formula & space group & system & measured & functional & remark & static permittivity \\
\hline
wurtzite boron nitride & - & -3% uniaxial strain parallel to [11$\bar{2}$0] & unstrained BN (phase not stated): static permittivity 7.1 (298 K, from infrared measurement) & DFT (PBEsol) & - & 6.7 \\
Cl$_{3}$I$_{3}$La$_{2}$ & Amm2 & +1.5% strain along the [100] axis, no transverse cell relaxation & - & PBE+D3(BJ) & - & 12.2 \\
m-hafnia & - & - & static permittivity 17 (monoclinic) & DFT (PBEsol) & - & 17.5 \\
half-Heusler FeSbTa & F$\bar{4}$3m & -0.5% isotropic strain within the (001) plane & - & DFT (PBEsol) & - & 35.2 \\
zinc silicon nitride & R3m & - & - & DFT (PBEsol) & doubtful & 10.8 \\
C$_{2}$Na$_{2}$Pd & P$\bar{3}$m1 & biaxially strained by +2% in the (0001) plane, cell otherwise fixed & - & DFT (PBEsol) & doubtful & 13.0 \\
MgZnO2 & P4/mmm & -2.25% biaxial strain in the (100) plane & - & DFT (PBE) & - & 16.1 \\
TiSiO4 & Cmmm & - & Ti0.5Si0.5O2 (alloy): static permittivity 23 (sol-gel film calcined at 600 C, 0.5 kHz to 13 MHz, approximate) & DFT (PBEsol) & doubtful & 105.0 \\
Be$_{2}$MgP$_{2}$ & P$\bar{3}$m1 & -2.4% strain along the [11$\bar{2}$0] axis, no transverse cell relaxation & - & DFT-LDA & - & 16.0 \\
Li2ZrTeO6 & R3 & +1.6% biaxial strain in the (0001) plane & - & DFT (PBE) & - & 25.6 \\
hafnium carbide & P6$_{3}$mc & - & - & DFT (PBE) & doubtful & 21.1 \\
cubic SrF2 & Fm-3m & +2% biaxial strain in the (110) plane & unstrained SrF2 (Fm-3m): static permittivity 6.45 (single crystal, 300 K, at 8.5 GHz) & DFT (PBEsol) & - & 7.6 \\
AlGa$_{2}$N$_{3}$ & Imm2 & - & - & DFT (r2SCAN) & - & 9.2 \\
6H-silicon carbide & - & starting from P63mc structure 2 & static permittivity 10 (6H, 300 K) & DFT (PBEsol) & - & 10.6 \\
HfO$_{6}$SnSr$_{2}$ & C2/m & - & - & DFT (PBEsol) & - & 22.5 \\
rock salt sodium fluoride & - & - & static permittivity 5.08 (298 K) & PBE+D3(BJ) & - & 4.9 \\
CdI2-type silicon disulfide & - & - & - & PBE+D3(BJ) & - & 11.7 \\
Ti2Si3C5 & P3m1 & at 5 GPa & - & DFT (PBEsol) & doubtful & 18.0 \\
strontium oxide & P6$_{3}$/mmc & in the BaO lattice & unstrained SrO (Fm-3m): static permittivity 13.3 (273 K, at 2 MHz) & DFT (PBEsol) & - & 63.9 \\
magnesium hafnate & R3c & - & - & DFT (PBEsol) & - & 16.5 \\
HgMgS$_{2}$ & P3m1 & +2% strain along the [0001] axis, no transverse cell relaxation & - & DFT (PBE) & doubtful & 13.2 \\
NaCl-type lithium iodide & - & - & static permittivity 16.85 & PBE+D3 & - & 17.8 \\
Al$_{2}$InN$_{4}$Sc & I$\bar{4}$ & +2.4% strain along the [001] axis, no transverse cell relaxation & - & DFT (PBEsol) & - & 11.2 \\
BBiO$_{4}$ & I$\bar{4}$ & - & - & DFT (PBEsol) & - & 12.6 \\
Ge$_{3}$O$_{8}$Si & Cmmm & +3% isotropic strain within the (001) plane & - & DFT (PBEsol) & - & 17.3 \\
Al2PAs & P3m1 & - & - & DFT (PBE) & - & 11.0 \\
wurtzite zinc sulphide & P6$_{3}$mc & - & ZnS (sphalerite, F-43m): static permittivity 8.3 (at 10^12 Hz) & DFT (PBE) & - & 9.2 \\
LiGaMo2O8 & P-1 & -2.4% biaxial strain in the (010) plane & - & DFT (PBEsol) & - & 11.0 \\
sodium yttrium oxide & R$\bar{3}$m & - & - & DFT (PBE) & - & 15.4 \\
Ge5SiN8 & Pm & - & - & DFT (PBE) & - & 9.9 \\
potassium lutetium sulfide & R$\bar{3}$m & - & - & DFT (PBE) & - & 12.5 \\
lithium hexafluorophosphate & R$\bar{3}$ & - & - & DFT (PBEsol) & - & 5.3 \\